Calculated properties

| crystal | system | theory | remark | Hf 4f7/2 chemical shift referenced to the substrate's own Hf 4f7/2 line [eV] |
|---|---|---|---|---|
| amorphous HfO2 with a surface OH density of 6.7 nm⁻² | surface Hf atom (bonded to 6 O, and to N of the adsorbate; 3.2 Å below the adsorbate-free surface's top heavy atom) beside intact adsorbed SiH3(NMe2), adsorption density 0.84 nm⁻² | HSE06 ΔSCF on r2SCAN+rVV10 geometries | its lab check passed, but had no case like this; one small patch, and a learned potential made the glass; less sure for a transition metal in a compound | 0.26 |